* trigonal Zn3Mg3Se5Te [P3m1, #156]: SevenNet-0 (machine-learned potential) heat of formation -0.93 eV per atom